Crystal, System, Theory, Remark, Result
amorphous ternary oxide containing indium and gallium in a mole ratio of 1 to 2, "O atom (bonded to 2 In and 2 Ga; 2.68 Å from the defect) at interstitial H (charge -1; as H on metal; nearest metals Ga at 1.8 Å, In at 1.9 Å, In at 2.7 Å, Ga at 2.9 Å and Ga at 3.4 Å)", LAK on r²SCAN geometries, such values missed their lab check; a learned potential made the glass; usually not the lowest form at this charge, quadrupole coupling C_Q of ¹⁷O -2.05 MHz
a-Ga-Zn-O (Ga:Zn = 1:2) containing an H_i defect, "structure 7, 156 atoms per cell, E_F = E_C, μ = ½E(H₂)", HISS, a learned potential made the glass; not checked against measurements, "formation energy at the most stable site (charge +1) -0.62 eV; formation energy at the most stable site (charge -1, counting only the hydride at -1) -0.20 eV"